## CaSbSe3 (space group R-3)
rev-vdW-DF2 results
formation enthalpy: -0.77 eV/atom

## Rb2MgCdF6 (space group Fm-3m), (001)-plane biaxial strain: -1%
PBEsol results
remark: doubtful: two programs disagree under PBEsol
hole conductivity effective mass (directional harmonic mean): 6.075 m_e

## mercury(II) sulfide (space group R3m)
r²SCAN results
G_VRH: 14.53 GPa
Young's modulus (Voigt–Reuss–Hill average): 40.25 GPa
elastic tensor component C11: 79.59 GPa
elastic tensor component C12: 51.51 GPa
elastic tensor component C13: 43.22 GPa
elastic tensor component C33: 89.54 GPa

## SrNiMnGe2 (space group I-4m2), (110)-plane biaxial strain: -1.5%
PBEsol results
computed E_g: 0.00 eV

## TiMoCN (space group R3m), at 9 GPa
TPSS results
mean density of states in a window of roughly ±0.2 eV centred on E_F: 0.378 states/eV per atom
mean Fermi speed: 5.439 10⁵ m/s

## CaLaPd2As2 (space group P-3m1)
r²SCAN results
mean density of states in a window of roughly ±0.2 eV centred on E_F: 0.255 states/eV per atom

## Be2Si2P3Sb (space group C2)
r²SCAN results
effective mass of electrons: 0.29 m_e

## Ni2AgSn (space group Amm2)
SevenNet-0 (machine-learned potential) results
remark: doubtful: it relaxed to a cell whose proportions differ from the given one's by over 8%
lowest q = 0 optical phonon frequency ν_opt (minus sign if imaginary): 33.14 cm⁻¹